Simulation summary

formula & case & theory & remark & most stable charge state for E$_{F}$ at the valence band maximum of orthorhombic Hf$_{0.5}$Zr$_{0.5}$O$_{2}$ [e] & stable charge q for E$_{F}$ at the CBM of orthorhombic Hf$_{0.5}$Zr$_{0.5}$O$_{2}$ [e] \\
\hline
V_O near the orthorhombic Hf$_{0.5}$Zr$_{0.5}$O$_{2}$(100)/amorphous Al$_{2}$O$_{3}$ interface & 0.1 Å into the orthorhombic Hf0.5Zr0.5O2 from interface 2, at a site bonded to 1 Al + 1 Hf + 1 Zr & HSE06 & one site in one model; shallow levels aren't counted & 2 & 0.00 \\